DFT results

RhCuSi (space group Pnma) (spin-orbit: if heavy) was studied in r2SCAN, where its line resistivity at 8 nm linewidth and 300 K (square cross-section, r2SCAN with any spin-orbit coupling correction) equals 30.1 micro-ohm cm.
Within r2SCAN, Pd16S7 (space group I-43m) is found to have a modulus of rigidity (G) of 35 GPa and an E of 97 GPa.
Within r2SCAN, Li2NiGeO4 (space group P4122) is found to have a bulk modulus B of 144 GPa.
Ca₃AgSn₃ (space group C2/m) was studied in G₀W₀@r²SCAN, where its G0W0 electron lifetime at 2 eV equals 7.3 fs, its electron inelastic mean free path λ at 2 eV in the G0W0 approximation equals 1.8 nm, its electron inelastic mean free path λ at 5 eV in the G0W0 approximation equals 0.4 nm, its quasihole lifetime at 2 eV from one-shot GW equals 4.0 fs and its G0W0 hole inelastic mean free path at 2 eV equals 1.5 nm.
Within HSE06+D3, WSeS (space group P-6m2) is found to have a volume of 18.0 Å³ per atom.
Within r2SCAN, MnAg₃(112) (space group I4/mmm) is found to have a surface energy γ of 1.15 J/m^2.
Within Boltzmann equation in PET-OMat, on a structure that the potential relaxed and DFT didn't, Cs₂Mn₂O₃ (space group P2₁/c) (temperature: 300) is found to have a direction-averaged lattice thermal conductivity at 300 K from the phonon BTE with a machine-learning interatomic potential of 1.50 W m⁻¹ K⁻¹, a phonon thermal conductivity in the direction of highest conductivity at 300 K from Boltzmann transport calculations with an ML potential of 1.84 W m⁻¹ K⁻¹, a lowest principal lattice thermal conductivity (LTC) at 300 K from a phonon BTE calculation with a machine learning potential (MLP) of 1.23 W m⁻¹ K⁻¹, a κL,max/κL,min at 300 K (MLIP, BTE) of 1.49, a κL,avg (300 K, isotopically pure, BTE, MLIP) of 1.50 W m⁻¹ K⁻¹ and a phonon ⟨Γ/ω⟩ at 300 K (MLIP, BTE) of 5.50 %.
Within r²SCAN+rVV10, InBi₃ (space group R3̄m) is found to have a mass density of 9.47 g/cc, an energy above the lowest-energy combination of other phases of 63 meV per atom, a cohesion energy of 2.53 eV/atom and a density of states at the Fermi energy of 0.51 per eV per atom.